Simulation summary

PBEsol+DMFT predicts that MoIr in P4/mmm has a maximum long-time d-shell magnetic moment in the paramagnetic phase of 0.020 μ_B, a highest instantaneous on-site magnetic moment of the d electrons of 1.754 μ_B and an effective mass enhancement of 1.070.
PBEsol+DMFT gives WRu2Ni in #123 a maximum long-time d-shell magnetic moment in the paramagnetic phase of 0.075 μ_B, a highest instantaneous on-site magnetic moment of the d electrons of 1.529 μ_B and an effective mass enhancement of 1.217.
PBEsol+DMFT gives TaWVC3 in #146 a maximum long-time d-shell magnetic moment in the paramagnetic phase of 0.255 μ_B, a highest instantaneous on-site magnetic moment of the d electrons of 1.757 μ_B and an effective mass enhancement of 1.109.
PBEsol+DMFT gives TaRhPtCu in F-43m a maximum long-time d-shell magnetic moment in the paramagnetic phase of 0.112 μ_B, a highest instantaneous on-site magnetic moment of the d electrons of 1.210 μ_B and an effective mass enhancement of 1.069.
PBEsol+DMFT gives NiSi2 in Fm-3m (+2.25% shear strain between [110] and [001]) a maximum long-time d-shell magnetic moment in the paramagnetic phase of 0.035 μ_B, a highest instantaneous on-site magnetic moment of the d electrons of 0.972 μ_B and an effective mass enhancement of 1.061.
PBEsol+DMFT gives Ti2WIn in #123 a maximum long-time d-shell magnetic moment in the paramagnetic phase of 0.097 μ_B, a highest instantaneous on-site magnetic moment of the d electrons of 1.613 μ_B and an effective mass enhancement of 1.115.
PBEsol+DMFT gives Ti3Sn in #223 a maximum long-time d-shell magnetic moment in the paramagnetic phase of 0.339 μ_B, a highest instantaneous on-site magnetic moment of the d electrons of 1.694 μ_B and an effective mass enhancement of 1.338.
PBEsol+DMFT gives ZrTi2C in #12 a maximum long-time d-shell magnetic moment in the paramagnetic phase of 0.131 μ_B, a highest instantaneous on-site magnetic moment of the d electrons of 1.595 μ_B and an effective mass enhancement of 1.154.
PBEsol+DMFT gives HfNb2CN2 in #71 a maximum long-time d-shell magnetic moment in the paramagnetic phase of 0.071 μ_B, a highest instantaneous on-site magnetic moment of the d electrons of 1.627 μ_B and an effective mass enhancement of 1.086.
PBEsol+DMFT gives RePtMo2S8 in P-6m2 a maximum long-time d-shell magnetic moment in the paramagnetic phase of 0.025 μ_B, a highest instantaneous on-site magnetic moment of the d electrons of 1.744 μ_B and an effective mass enhancement of 1.004.
PBEsol+DMFT gives La3RuSb in #221 a maximum long-time d-shell magnetic moment in the paramagnetic phase of 0.000 μ_B, a highest instantaneous on-site magnetic moment of the d electrons of 1.439 μ_B and an effective mass enhancement of 1.013.
PBEsol+DMFT predicts that MnIn in P6/mmm (+2% uniaxial strain along [11-20], other dimensions held) has a maximum long-time d-shell magnetic moment in the paramagnetic phase of 3.501 μ_B and a highest instantaneous on-site magnetic moment of the d electrons of 3.650 μ_B.
PBEsol+DMFT gives nickel pyroarsenate in #12 (at 15 GPa) a maximum long-time d-shell magnetic moment in the paramagnetic phase of 1.877 μ_B and a highest instantaneous on-site magnetic moment of the d electrons of 1.913 μ_B.
PBEsol+DMFT predicts that infinite-layer CaCuO2 (+1.5% [110] uniaxial strain, lateral dimensions fixed) has a maximum long-time d-shell magnetic moment in the paramagnetic phase of 0.242 μ_B, a highest instantaneous on-site magnetic moment of the d electrons of 0.793 μ_B and an effective mass enhancement of 2.089.
PBEsol+DMFT gives Ti2Se in #194 ((0001)-plane biaxial strain: -3.6%) a maximum long-time d-shell magnetic moment in the paramagnetic phase of 0.112 μ_B, a highest instantaneous on-site magnetic moment of the d electrons of 1.628 μ_B and an effective mass enhancement of 1.197.
PBEsol+DMFT predicts that Mn2CoGe in #216 (shear strain of +4.5% between the [110] and [001] directions) has a maximum long-time d-shell magnetic moment in the paramagnetic phase of 3.324 μ_B and a highest instantaneous on-site magnetic moment of the d electrons of 3.527 μ_B.
PBEsol+DMFT gives MoPt in #51 a maximum long-time d-shell magnetic moment in the paramagnetic phase of 0.046 μ_B, a highest instantaneous on-site magnetic moment of the d electrons of 1.754 μ_B and an effective mass enhancement of 1.084.
PBEsol+DMFT gives NbW2CN2 in #8 a maximum long-time d-shell magnetic moment in the paramagnetic phase of 0.015 μ_B, a highest instantaneous on-site magnetic moment of the d electrons of 1.587 μ_B and an effective mass enhancement of 1.019.
PBEsol+DMFT gives TaVMn4Ga2 in #139 a maximum long-time d-shell magnetic moment in the paramagnetic phase of 1.504 μ_B, a highest instantaneous on-site magnetic moment of the d electrons of 2.444 μ_B and an effective mass enhancement of 3.146.
PBEsol+DMFT gives CuCdHgAs2O8 in #1 a maximum long-time d-shell magnetic moment in the paramagnetic phase of 0.854 μ_B and a highest instantaneous on-site magnetic moment of the d electrons of 0.938 μ_B.
PBEsol+DMFT gives LaMo2Si2C in #123 a maximum long-time d-shell magnetic moment in the paramagnetic phase of 0.126 μ_B, a highest instantaneous on-site magnetic moment of the d electrons of 1.724 μ_B and an effective mass enhancement of 1.102.
PBEsol+DMFT predicts that ordered Mo0.75W0.25Te2 in #187 has a maximum long-time d-shell magnetic moment in the paramagnetic phase of 0.000 μ_B and a highest instantaneous on-site magnetic moment of the d electrons of 1.782 μ_B.
PBEsol+DMFT predicts that MnCoSi2 in #123 has a maximum long-time d-shell magnetic moment in the paramagnetic phase of 0.086 μ_B, a highest instantaneous on-site magnetic moment of the d electrons of 1.714 μ_B and an effective mass enhancement of 1.208.
PBEsol+DMFT predicts that VNbWC3 in #107 has a maximum long-time d-shell magnetic moment in the paramagnetic phase of 0.277 μ_B, a highest instantaneous on-site magnetic moment of the d electrons of 1.804 μ_B and an effective mass enhancement of 1.192.